Bi2Sb2F15 in P1 | HSE | E_form -2.4 eV/atom